Simulation summary

β-Si₃N₄, Mg_Si center, charge -2 by r2SCAN -> distance from Mg to N (the 4 nearest N) 1.94 Å, stretching force constant between Mg and N (the 4 nearest N) 10.2 eV/Å²
wurtzite AlN (P63mc), Mg on Al's site, charge -1 by r2SCAN -> distance from Mg to N (the 3 nearest N) 2.02 Å, stretching force constant between Mg and N (the 3 nearest N) 6.7 eV/Å², distance from Mg to N (the 4th nearest N) 2.05 Å, stretching force constant between Mg and N (the 4th nearest N) 5.5 eV/Å²